{"formula": "Pd₂Ge₂TeSe", "sg": "P2₁", "xc": "r²SCAN", "mean distance between the palladium site and the 6 closest atoms [Å]": 2.588}
{"formula": "ZrPdGe4", "sg": "P2/m", "xc": "GGA-PBEsol", "mean distance between the palladium site and the 6 closest atoms [Å]": 2.645}